First-principles data

HSE06 run on Cd6ZnS2Se5 (space group No. 160), biaxially strained by -3.6% in the (0001) plane, cell otherwise fixed finished: theoretical band gap = 1.68 eV
optB86b-vdW run on NbCoSi (space group No. 166) (remark: doubtful: the gap is so narrow that the bands may be crossed or inverted) finished: theoretical band gap = 0.02 eV
GGA-PBEsol run on ZnMg3S4 (space group P-43m) finished: B0 = 27 GPa
HSE06+D3(BJ) run on Sn4TeS7 (space group No. 156), -1.5% biaxial strain parallel to (0001) finished: electron effective mass = 0.42 mₑ
LDA run on V2W4C3N3 (space group No. 156) finished: theoretical band gap = 0.00 eV
HISS run on C16H2Br2F10N4 (space group No. 2), P = 2 GPa finished: theoretical Eg (direct) = 3.064 eV, hole eff. mass (directional harmonic avg.) = 2.206 mₑ
HSE06 run on CdHg3S4 (space group No. 215) finished: heat of formation = -0.38 eV per atom
r2SCAN-L run on B7NP6 (space group No. 119), +3% biaxial strain parallel to (001) finished: electron effective mass = 0.36 mₑ